Simulation summary

Within HSE06 ΔSCF on r2SCAN+rVV10 geometries, a C atom (in C5H5MgO3; bonded to H, O and 2 C; one of 2 alike) of the adsorbed product of the step O-Mg(C5H5)* + O3 → O-Mg(C5H5O3)* (earlier: MgCp2 binds at O-H and loses Cp as CpH) on hydroxylated MgO(111) surface with 13.1 bridging OH groups per nm² (surface coverage 1.09 nm⁻²) (remark: not checked against measurements; the product may have lower forms) is found to have a core-level C 1s binding-energy shift (relative to C bonded to H, 2 C and Mg in gaseous MgCp2) of -0.55 eV.
A C atom (bonded to 3 H and N; one of 8 alike) of intact adsorbed Zr(NMe2)4 on clean (0001)-oriented α-Al2O3 surface (surface coverage 0.73 nm⁻²) was studied in r2SCAN ΔSCF on r2SCAN+rVV10 geometries (remark: not checked against measurements), where its core-level C 1s binding-energy shift (relative to C bonded to 3 H and N in gaseous Zr(NMe2)4, a mean over 8 such atoms) equals -0.26 eV, its initial-state part of the C 1s shift (relative to C bonded to 3 H and N in gaseous Zr(NMe2)4, a mean over 8 such atoms) equals 0.65 eV and its final-state (screening) part of the C 1s shift (relative to C bonded to 3 H and N in gaseous Zr(NMe2)4, a mean over 8 such atoms) equals -0.91 eV.
A C atom (in a molecule with no bond to the surface; bonded to 3 H and N; one of 8 alike) of intact adsorbed Sn(NMe2)4 on β-Si3N4(0001) with 6.0 NH2 and 6.0 NH per nm² (coverage 0.67 per nm²) was studied in r2SCAN ΔSCF on r2SCAN+rVV10 geometries (remark: not checked against measurements), where its core-level C 1s binding-energy shift (relative to C bonded to 3 H and N in gaseous Sn(NMe2)4) equals -0.49 eV, its initial-state part of the C 1s shift (relative to C bonded to 3 H and N in gaseous Sn(NMe2)4) equals 0.26 eV and its final-state (screening) part of the C 1s shift (relative to C bonded to 3 H and N in gaseous Sn(NMe2)4) equals -0.75 eV.
Within HSE06 ΔSCF on r2SCAN+rVV10 geometries, a C atom (bonded to H and 3 F) of intact adsorbed CHF3 on fluorine-terminated m-HfO2(001) with a bridging F density of 7.6 nm⁻² (surface coverage 0.95 nm⁻²) (remark: not checked against measurements; one of several forms of this termination; the surface is metastable, as it has a lower form; less sure, as electrons probably drifted into a level that the hole pulls down) is found to have a core-level C 1s binding-energy shift (relative to C bonded to H and 3 F in gaseous CHF3) of -0.77 eV.
A C atom (bonded to O and Co, and to Ta of the surface; one of 4 alike) of intact adsorbed dicobalt hexacarbonyl tert-butylacetylene on bare cubic TaN(100), distorted (coverage 0.65 per nm²) was studied in r2SCAN ΔSCF on r2SCAN+rVV10 geometries (remark: not checked against measurements; the thin slab distorts; the surface is metastable, as it has a lower form; a lower magnetic state wasn't used; partly dissociated, with a bond stretched by over 18%; the slab is probably too thin, so it may be 0.4 eV off), where its core-level C 1s binding-energy shift (relative to C bonded to O and Co in gaseous CCTBA, a mean over 6 such atoms, after adding the adsorbate-free surface's work function) equals -4.93 eV, its initial-state part of the C 1s shift (relative to C bonded to O and Co in gaseous CCTBA, a mean over 6 such atoms, after adding the adsorbate-free surface's work function) equals -1.72 eV and its final-state (screening) part of the C 1s shift (relative to C bonded to O and Co in gaseous CCTBA, a mean over 6 such atoms, after adding the adsorbate-free surface's work function) equals -3.21 eV.
Within PBEsol ΔSCF on r2SCAN+rVV10 geometries, a C atom (bonded to H and 2 C) of intact adsorbed acetylacetone (enol) on bare (111) slab of bixbyite-phase In2O3 (surface coverage 0.56 nm⁻²) (remark: not checked against measurements; at best metastable, as a reacted form is lower) is found to have a core-level C 1s binding-energy shift (relative to C bonded to H and 2 C in gaseous Hacac) of -1.45 eV.
Within r2SCAN ΔSCF on r2SCAN+rVV10 geometries, a C atom (bonded to H and 2 C; one of 3 alike) of intact adsorbed pyridine on fluorinated anatase TiO2(101), with 5.2 terminal F and 5.2 bridging F per nm² (surface coverage 0.86 nm⁻²) (remark: not checked against measurements) is found to have a core-level C 1s binding-energy shift (relative to C bonded to H and 2 C in gaseous pyridine, a mean over 3 such atoms) of 0.71 eV, an initial-state part of the C 1s shift (relative to C bonded to H and 2 C in gaseous pyridine, a mean over 3 such atoms) of 1.91 eV and a final-state (screening) part of the C 1s shift (relative to C bonded to H and 2 C in gaseous pyridine, a mean over 3 such atoms) of -1.20 eV.
Within r2SCAN ΔSCF, Mg on Si's site next to Si on C's site in 4H-SiC [P63mc] (4H polytype, charge 0, on the Si site with 4 C at 1.88 to 1.89 Å and the C site with 4 Si at 1.89 Å, atom: C with 3 Si at 1.82 to 1.88 Å and 1 Mg at 2.02 Å, 2.0 Å from the defect) (remark: such values missed their lab check) is found to have a core-level C 1s binding-energy shift (relative to the same site in the perfect crystal) of -0.98 eV, a core-level C 1s binding-energy shift (relative to the mean over C's sites in the perfect crystal) of -1.01 eV, an initial-state part of the C 1s shift (relative to the same site in the perfect crystal) of -0.56 eV and a final-state (screening) part of the C 1s shift (relative to the same site in the perfect crystal) of -0.42 eV.
A C atom (bonded to H and 2 C, and to Mo of the surface; C-C 1.43 to 1.46 Å, C-surface Mo 2.25 Å; one of 2 alike) of intact adsorbed benzotriazole on bare (110)-oriented molybdenum surface (surface coverage 0.89 nm⁻²) was studied in RPBE ΔSCF on r2SCAN+rVV10 geometries (remark: not checked against measurements), where its core-level C 1s binding-energy shift (relative to C bonded to H and 2 C in gaseous benzotriazole, a mean over 2 such atoms, after adding the adsorbate-free surface's work function) equals -1.91 eV.
Within PBEsol ΔSCF on r2SCAN+rVV10 geometries, a C atom (in C8H13Pt; bonded to 3 H and Pt, and to 2 Ta of the surface) of reacted Pt(MeCp)Me3 (split into C8H13Pt (on Ta) and CH3 (on Ta)) on bare (110)-oriented tantalum surface (surface coverage 0.81 nm⁻²) (remark: not checked against measurements; other products may be lower) is found to have a core-level C 1s binding-energy shift (relative to C bonded to 3 H and Pt in gaseous Pt(MeCp)Me3, after adding the adsorbate-free surface's work function) of -0.36 eV.
Within PBEsol ΔSCF on r2SCAN+rVV10 geometries, a C atom (in C7H18NSi, which has no bond to the surface; bonded to 2 H and 2 C; one of 2 alike) of reacted trimethyl(pyrrolidino)silane (turned into C7H18NSi (with H from the slab, with no bond to the surface)) on a-SiO2 functionalized with OH at 4.1 groups/nm² (surface coverage 0.69 nm⁻²) (remark: not checked against measurements; one small patch, and a learned potential made the glass; the surface is metastable, as it has a lower form; other products may be lower) is found to have a core-level C 1s binding-energy shift (relative to C bonded to 2 H and 2 C in gaseous SiMe3(NC4H8)) of 0.10 eV.
Within PBEsol ΔSCF on r2SCAN+rVV10 geometries, a C atom (in C6H4N3; bonded to H and 2 C; one of 4 alike) of reacted benzotriazole (split into C6H4N3 (on Zr) and H (on O)) on monoclinic ZrO2(-111) hydroxylated to 4.5 bridged OH groups/nm² (surface coverage 0.75 nm⁻²) (remark: not checked against measurements; other products may be lower) is found to have a core-level C 1s binding-energy shift (relative to C bonded to H and 2 C in gaseous benzotriazole, a mean over 4 such atoms) of -1.02 eV.
Within PBEsol ΔSCF on r2SCAN+rVV10 geometries, a C atom (bonded to 3 H and N; one of 6 alike) of intact adsorbed HfCp(NMe2)3 on clean Si0.5Ge0.5(100)-p(2×2) with buckled dimers (surface coverage 0.82 nm⁻²) (remark: not checked against measurements; one random arrangement of the alloy; partly dissociated, with a bond stretched by over 18%; at best metastable, as a reacted form is lower) is found to have a core-level C 1s binding-energy shift (relative to C bonded to 3 H and N in gaseous HfCp(NMe2)3) of -0.76 eV.
A C atom (bonded to O and Co, and to Ir of the surface; one of 2 alike) of intact adsorbed CoCp(CO)2 on Ir(111), with a quarter layer of O in fcc hollows (2×2) (coverage 0.98 per nm²) was studied in r2SCAN ΔSCF on r2SCAN+rVV10 geometries (remark: not checked against measurements; at best metastable, as a reacted form is lower; a bond of the surface opens), where its core-level C 1s binding-energy shift (relative to C bonded to O and Co in gaseous CoCp(CO)2, after adding the adsorbate-free surface's work function) equals -1.32 eV, its initial-state part of the C 1s shift (relative to C bonded to O and Co in gaseous CoCp(CO)2, after adding the adsorbate-free surface's work function) equals 1.54 eV and its final-state (screening) part of the C 1s shift (relative to C bonded to O and Co in gaseous CoCp(CO)2, after adding the adsorbate-free surface's work function) equals -2.86 eV.
A C atom (in CH3; bonded to 3 H, and to 2 Rh of the surface; one of 2 alike) of reacted SiMe3(NHSiMe3) (split into C4H13NSi2 (on Rh) and 2 × CH3 (on Rh)) on bare (111)-oriented rhodium surface (surface coverage 1.01 nm⁻²) was studied in PBEsol ΔSCF on r2SCAN+rVV10 geometries (remark: not checked against measurements; other products may be lower), where its core-level C 1s binding-energy shift (relative to C bonded to 3 H and Si in gaseous SiMe3(NHSiMe3), after adding the adsorbate-free surface's work function) equals -0.28 eV.
Within PBEsol ΔSCF on r2SCAN geometries, rhodium on a lattice site (RhC) in C [Fd-3m, no. 227] (charge +1, atom: C with 4 C at 1.50 to 1.56 Å and 1 Rh at 2.57 Å, 2.6 Å from the defect) (remark: such values missed their lab check; one k-point can split like atoms by about 0.3 eV) is found to have a core-level C 1s binding-energy shift (relative to the perfect crystal) of 0.83 eV.